First-principles data

When orthorhombic AlBN<sub>2</sub> in Pmn2<sub>1</sub>, orthorhombic (+3% (100) biaxial strain) is calculated with PBEsol, the energy relative to the unstrained cell is 27.45 meV/atom and the mean in-plane stress, positive in tension is 17.74 GPa.

We ran rVV10 on monoclinic PdPtSe<sub>4</sub> in P2<sub>1</sub>/c, monoclinic and found that its volume is 23.4 Å³/atom.